DFT results

When the insertion channel of the gas-phase SiF2 + SiH(CH3)3 reaction leading to CH3SiH(CH3)SiF2CH3 is calculated with transition-state theory with Eckart tunneling on ωB97M-V//ωB97X-D3(BJ) (remark: this method missed its lab check on rates; may be far slower at low pressure), the log10 P_rxn (per collision, T = 100 °C, high-pressure limit) is -24.9, the log10 P_rxn (per collision, T = 200 °C, high-pressure limit) is -20.9, the log10 P_rxn (per collision, T = 300 °C, high-pressure limit) is -18.2 and the log10 P_rxn (per collision, T = 400 °C, high-pressure limit) is -16.3.

We ran transition-state theory with Eckart tunneling on ωB97M-V//ωB97X-D3(BJ) on the exchange reaction SnH2Cl2(g) + AlH3(g) → SnH3Cl(g) + AlH2Cl(g) (remark: not checked against measurements; part of the path wasn't followed, so the barrier may be higher; overstated, as the saddle lies below the reactants) and found that its log10 P_rxn (per collision, T = 100 °C, high-pressure limit) is 0.0, its log10 P_rxn (per collision, T = 200 °C, high-pressure limit) is -0.1, its log10 P_rxn (per collision, T = 300 °C, high-pressure limit) is -0.3 and its log10 P_rxn (per collision, T = 400 °C, high-pressure limit) is -0.8.

We ran transition-state theory with Eckart tunneling on ωB97M-V//ωB97X-D3(BJ) on the gas-phase abstraction Rh(EtCp)(chd) + F → Rh(cyclo[C(CHCH3)CHCHCHCH])(chd) + HF (chd: 1,3-cyclohexadiene) (remark: not checked against measurements; in ωB97M-V at 300 °C it's limited by collisions, so only an upper bound; overstated, as the saddle lies below the reactants) and found that its log10 P_rxn (per collision, T = 100 °C, high-pressure limit) is 0.0, its log10 P_rxn (per collision, T = 200 °C, high-pressure limit) is 0.0, its log10 P_rxn (per collision, T = 300 °C, high-pressure limit) is 0.0 and its log10 P_rxn (per collision, T = 400 °C, high-pressure limit) is 0.0.

When the protonolysis reaction Al(CH3)2Cl + (CH3)2NNH2 → Al(CH3N(CH3)NH)(CH3)Cl + CH4 in the gas phase is calculated with transition-state theory with Eckart tunneling on ωB97M-V//ωB97X-D3(BJ) (remark: this method missed its lab check on rates), the log10 P_rxn (per collision, T = 100 °C, high-pressure limit) is -7.8, the log10 P_rxn (per collision, T = 200 °C, high-pressure limit) is -7.5, the log10 P_rxn (per collision, T = 300 °C, high-pressure limit) is -7.3 and the log10 P_rxn (per collision, T = 400 °C, high-pressure limit) is -7.2.